crystal; space group; functional; result
Rb2MgCrF6; I4/mmm; r2SCAN+U; "mean Bader effective charge Q_B of Rb 0.90 e; mean Bader effective charge Q_B of Mg 1.79 e; mean Bader effective charge Q_B of Cr 1.61 e; mean Bader effective charge Q_B of F -0.87 e"
K3Y3TiS8; R-3m; r2SCAN+rVV10; "mean Bader effective charge Q_B of K 0.81 e; mean Bader effective charge Q_B of Y 2.02 e; mean Bader effective charge Q_B of Ti 1.93 e; mean Bader effective charge Q_B of S -1.31 e"
AgBaLiGeS₄; I4̄; r²SCAN; "mean Bader effective charge Q_B of Li 0.89 e; mean Bader effective charge Q_B of Ag 0.40 e; mean Bader effective charge Q_B of Ba 1.52 e; mean Bader effective charge Q_B of Ge 1.45 e; mean Bader effective charge Q_B of S -1.07 e"
Pt₂PdW; P4/mmm; r²SCAN; "mean Bader effective charge Q_B of W 1.07 e; mean Bader effective charge Q_B of Pd 0.00 e; mean Bader effective charge Q_B of Pt -0.54 e"
RuVTi₂; P4/mmm; r²SCAN; "mean Bader effective charge Q_B of Ti 1.15 e; mean Bader effective charge Q_B of V -0.16 e; mean Bader effective charge Q_B of Ru -2.14 e"
CoScSb; F4̄3m; r²SCAN; "mean Bader effective charge Q_B of Sc 1.51 e; mean Bader effective charge Q_B of Co -0.77 e; mean Bader effective charge Q_B of Sb -0.73 e"
Ni₅P₆TeO₂₄; R3; r2SCAN+U; "mean Bader effective charge Q_B of Ni 1.51 e; mean Bader effective charge Q_B of P 3.88 e; mean Bader effective charge Q_B of Te 3.57 e; mean Bader effective charge Q_B of O -1.43 e"
In₂ScY; Pmmm; r²SCAN; "mean Bader effective charge Q_B of Y 1.30 e; mean Bader effective charge Q_B of Sc 1.31 e; mean Bader effective charge Q_B of In -1.31 e"
alpha2-GaTi₃; -; r²SCAN; "mean Bader effective charge Q_B of Ti 0.56 e; mean Bader effective charge Q_B of Ga -1.69 e"
Cs₂O₂Br; C2/m; r2SCAN+rVV10; "mean Bader effective charge Q_B of Cs 0.86 e; mean Bader effective charge Q_B of Br -0.82 e; mean Bader effective charge Q_B of O -0.44 e"
moganite (silica); C2/c; r²SCAN; "mean Bader effective charge Q_B of Si 3.36 e; mean Bader effective charge Q_B of O -1.68 e"
Sn₂AgSbTe₄; P2/m; r2SCAN+rVV10; "mean Bader effective charge Q_B of Ag 0.23 e; mean Bader effective charge Q_B of Sn 0.67 e; mean Bader effective charge Q_B of Sb 0.52 e; mean Bader effective charge Q_B of Te -0.52 e"
Bi₂CaO₅; Pbca; r²SCAN; "mean Bader effective charge Q_B of Ca 1.61 e; mean Bader effective charge Q_B of Bi 2.24 e; mean Bader effective charge Q_B of O -1.22 e"
Zn₅Sr₃; C2/m; r²SCAN; "mean Bader effective charge Q_B of Sr 1.28 e; mean Bader effective charge Q_B of Zn -0.77 e"
ZrGa₂I₄Br₂; C2/m; r2SCAN+rVV10; "mean Bader effective charge Q_B of Ga 0.62 e; mean Bader effective charge Q_B of Zr 2.10 e; mean Bader effective charge Q_B of I -0.52 e; mean Bader effective charge Q_B of Br -0.64 e"
TaBaO₃; Pm3̄m; r²SCAN; "mean Bader effective charge Q_B of Ba 1.55 e; mean Bader effective charge Q_B of Ta 2.59 e; mean Bader effective charge Q_B of O -1.38 e"